Calculated properties

ZnInGaO4 (space group R3m), As on Ga's site, ordered model, charge +2, no free-carrier scattering, 1e20 defects/cm³ by r²SCAN + T-matrix and Boltzmann transport (remark: this method missed its lab check on dopants that give free carriers; the real, disordered material conducts heat much less well) → mean phonon-defect scattering rate from the mass change alone (1.5 THz) 0.0032 ns⁻¹